Computed values

Tm2MgGe2 (P4/mbm, #127) by DFT (r2SCAN) -> mean interband ε2 from 800 to 2500 nm 17
MgZr2Sn (I4/mmm, #139) by DFT (r2SCAN) -> mean interband ε2 from 800 to 2500 nm 27
PtSiBi (C2/m, #12) by DFT (r2SCAN) -> mean interband ε2 from 800 to 2500 nm 29
In4Sn4Bi (I4/mmm, #139) by DFT (r2SCAN) -> mean interband ε2 from 800 to 2500 nm 84
Ag3TeSe2 (C2/m, #12) by r²SCAN+rVV10 -> mean interband ε2 from 800 to 2500 nm 15
Sc4GeCBi (Cmcm, #63) by DFT (r2SCAN) -> mean interband ε2 from 800 to 2500 nm 17
Ag8AuIn2 (C2/m, #12) by DFT (r2SCAN) -> mean interband ε2 from 800 to 2500 nm 35
Ni3ZnB2 (C2/m) by DFT (r2SCAN) -> mean interband ε2 from 800 to 2500 nm 34
V4AlSn (P4/mmm) by DFT (r2SCAN) -> mean interband ε2 from 800 to 2500 nm 16
Au8ZnAl2 (C2/m, #12) by DFT (r2SCAN) -> mean interband ε2 from 800 to 2500 nm 50
Ba3Pd4Bi4 (Pmmm, #47) by r²SCAN+rVV10 -> mean interband ε2 from 800 to 2500 nm 15
Ca2NiGe2 (C2/m, #12) by DFT (r2SCAN) -> mean interband ε2 from 800 to 2500 nm 15
Nb9PdAs7 (P-6) by DFT (r2SCAN) -> mean interband ε2 from 800 to 2500 nm 45
Mg4RuPtSi2 (P-6m2, #187) by DFT (r2SCAN) -> mean interband ε2 from 800 to 2500 nm 16
LaIr2Ge (I4_1/amd, #141) by DFT (r2SCAN) -> mean interband ε2 from 800 to 2500 nm 29
Zr3GeB (Cmcm, #63) by DFT (r2SCAN) -> mean interband ε2 from 800 to 2500 nm 27
CaZrIr2Al (I-4m2, #119) by DFT (r2SCAN) -> mean interband ε2 from 800 to 2500 nm 26
Cr5Rh (Cmmm, #65) by DFT (r2SCAN) -> mean interband ε2 from 800 to 2500 nm 32
VRh4Pt4 (I4/mmm, #139) by DFT (r2SCAN) -> mean interband ε2 from 800 to 2500 nm 90
CoAl3 (P4_2/mnm, #136) by DFT (r2SCAN) -> mean interband ε2 from 800 to 2500 nm 31
Sc2Sn (P6_3/mmc, #194) by DFT (r2SCAN) -> mean interband ε2 from 800 to 2500 nm 22
MgRuP (P4/nmm, #129) by DFT (r2SCAN) -> mean interband ε2 from 800 to 2500 nm 7.5
TiTaMnFe (P4mm) by DFT (r2SCAN) -> mean interband ε2 from 800 to 2500 nm 24
LaRh3BP (Cmcm, #63) by DFT (r2SCAN) -> mean interband ε2 from 800 to 2500 nm 26
La2BiS (R-3m) by r²SCAN+rVV10 -> mean interband ε2 from 800 to 2500 nm 9.7
Ba2Sn2Bi (Cmmm) by r²SCAN+rVV10 -> mean interband ε2 from 800 to 2500 nm 17
YPtSi (Pnma, #62) by DFT (r2SCAN) -> mean interband ε2 from 800 to 2500 nm 21
SrRhIrAs2 (I-4m2) by DFT (r2SCAN) -> mean interband ε2 from 800 to 2500 nm 16
YPt2Ge (Pnma, #62) by DFT (r2SCAN) -> mean interband ε2 from 800 to 2500 nm 24
Y3Rh2Sn (P4/mmm, #123) by DFT (r2SCAN) -> mean interband ε2 from 800 to 2500 nm 31
La3Sn4Bi (I4/mcm, #140) by DFT (r2SCAN) -> mean interband ε2 from 800 to 2500 nm 31
La3Ag7Si4 (C2/m, #12) by DFT (r2SCAN) -> mean interband ε2 from 800 to 2500 nm 30